[PBEsol on HSE06 geometries] bixbyite In2O3 [Ia-3], interstitial F next to interstitial F, charge -1, spin 1/2, about C1 symmetry, nucleus: In with 6 O at 2.07 to 2.21 Å, 2.13 Å from the atom with the most spin: quadrupolar coupling constant C_Q of ¹¹⁵In = 169 MHz, net spin within the atom's Voronoi cell = -0.005 electrons